Simulation summary

At the r²SCAN+rVV10 level, one Au atom adsorbed on freestanding graphene with an SW defect (as adsorbed) (remark: the atom heals the defect) shows a Bader charge of Au of -0.07 e, a μ_Au (Hirshfeld) of 0.78 μ_B, a net magnetic moment (spin) of 1 μ_B and a nearest-neighbor Au–C distance of 2.36 Å.

According to r2SCAN, gold interstitial in amorphous Ti₄₂Si₈N₅₀ (atom relaxed after insertion at the largest voids, unweighted mean over sites) (remark: a learned potential made the glass) has a QTAIM charge of Au at the saddle point of the hop with the smallest migration barrier of -0.75 e, a Bader volume of Au at the transition state of the easiest hop of 26.3 Å3, a m_Au at the transition state (TS) of the lowest-barrier hop of 0.0 μ_B and a nearest-neighbour distance of Au at the saddle point of the lowest-barrier hop of 2.31 Å.

According to r2SCAN, substitutional gold on the titanium site (Au_{Ti}) in TiN [#225] has a Bader charge on Au of 0.36 e, a μ(Au) of 0.0 μ_B, a relaxation volume ΔV_rel of 7.8 Å3, a shortest Au-N interatomic distance of 2.21 Å and a shortest Au-Ti interatomic distance of 2.86 Å.

According to r2SCAN, Au at an Ta site in a-Ta₃₆Si₁₄N₅₀ (mean across local environments, one per site) (remark: a learned potential made the glass) has a Bader charge of Au of 0.14 e, an atomic volume of Au from Bader analysis of 17.2 Å3, a magnetic moment per Au atom of 0.0 μ_B and a shortest Au–X distance (X = any atom) of 2.11 Å.

According to r²SCAN+rVV10, one Au atom on suspended single-layer h-BN with a 21.8° tilt GB made of 5-7 rings, B-B bonded (adsorption geometry, approach from the underside) has a Bader charge of Au of -0.11 e, a μ_Au (Hirshfeld) of 0.65 μ_B, a net magnetic moment (spin) of 1 μ_B and a nearest-neighbor Au–B distance of 2.38 Å.

According to r²SCAN+rVV10, one gold atom on an unsupported 1H-phase MoS₂ monolayer with one sulfur vacancy on the upper side (adsorbed from above) has a Bader charge of Au of -0.21 e, a μ_Au (Hirshfeld) of 0.10 μ_B, a net magnetic moment (spin) of 1 μ_B and a nearest-neighbor Au–Mo distance of 2.70 Å.

According to r2SCAN, gold interstitial in amorphous TaN (atom relaxed after insertion at the largest voids, unweighted mean over sites) (remark: a learned potential made the glass) has a Bader charge of Au at rest of -0.97 e, a Bader atomic volume of Au in the relaxed resting position of 21.6 Å3, a magnetic moment of Au at its equilibrium site of 0.0 μ_B and a nearest-neighbor distance of Au in the relaxed structure of 2.55 Å.

At the r2SCAN level, migration of the gold interstitial in TiC [#225] shows a QTAIM (Bader) net atomic charge of Au at the saddle point of -0.23 e, a μ(Au) at the transition state of 0.0 μ_B, a transition-state relaxation volume of 29.2 Å3, a closest Au-C contact in the saddle-point configuration of 1.93 Å and a closest Au-Ti contact in the saddle-point configuration of 2.26 Å.

At the r2SCAN level, migration of the gold interstitial in NiSi [#62] (cell setting with b < a < c) shows a Bader charge of Au in the lowest-energy configuration of -0.91 e, a m_Au, lowest-energy state of 0.0 μ_B, a defect-induced volume change upon relaxation, lowest-energy state of 22.2 Å3, a shortest Au–Si interatomic distance in the most stable configuration of 2.40 Å and a shortest Au–Ni interatomic distance in the most stable configuration of 2.54 Å.

According to r2SCAN, gold interstitial in amorphous Ru₃₇Ta₃₇N₂₆ (atom relaxed after insertion at the largest voids, unweighted mean over sites) (remark: a learned potential made the glass) has a QTAIM charge of Au at the saddle point of the hop with the smallest migration barrier of -0.92 e, a Bader volume of Au at the transition state of the easiest hop of 20.9 Å3, a m_Au at the transition state (TS) of the lowest-barrier hop of 0.0 μ_B and a nearest-neighbour distance of Au at the saddle point of the lowest-barrier hop of 2.44 Å.

According to r2SCAN, substitutional gold on the zinc site (Au_{Zn}) in wurtzite ZnO (charge +1, atom: Au with 5 O at 2.05 to 2.51 Å, part of the defect) has a ground-state Bader charge of Au of 1.05 e.

At the r2SCAN level, substitutional gold on the silicon site (Au_{Si}) in TiSi₂ [#70] shows a Bader charge on Au of -1.14 e, a μ(Au) of 0.0 μ_B, a relaxation volume ΔV_rel of 8.6 Å3, a shortest Au-Si interatomic distance of 2.58 Å and a shortest Au-Ti interatomic distance of 2.66 Å.

According to r²SCAN+rVV10, one Au adatom on defective free-standing monolayer 1T-PtSe₂ (one Pt vacancy) (adsorbed from above) has a Bader charge of Au of 0.01 e and a nearest-neighbor Au–Se distance of 2.55 Å.

According to r²SCAN+rVV10, one gold atom on free-standing monolayer 1H-WSe₂ with one tungsten vacancy (adsorption geometry, approach from the underside) has a Bader charge of Au of -0.02 e, a μ_Au (Hirshfeld) of 0.02 μ_B, a net magnetic moment (spin) of 1 μ_B, a nearest-neighbor Au–Se distance of 2.50 Å and a nearest-neighbor Au–W distance of 2.99 Å.

At the r2SCAN level, migration of the gold interstitial in TaSi₂ [#180] shows a Bader charge of Au in the lowest-energy configuration of -2.59 e, a m_Au, lowest-energy state of 0.0 μ_B, a defect-induced volume change upon relaxation, lowest-energy state of 27.8 Å3, a shortest Au–Si interatomic distance in the most stable configuration of 2.26 Å and a shortest Au–Ta interatomic distance in the most stable configuration of 2.74 Å.

At the r2SCAN level, Au at an Ti site in a-TiN (mean across local environments, one per site) (remark: a learned potential made the glass) shows a Bader charge of Au of -0.24 e, an atomic volume of Au from Bader analysis of 20.5 Å3, a magnetic moment per Au atom of 0.0 μ_B and a shortest Au–X distance (X = any atom) of 2.19 Å.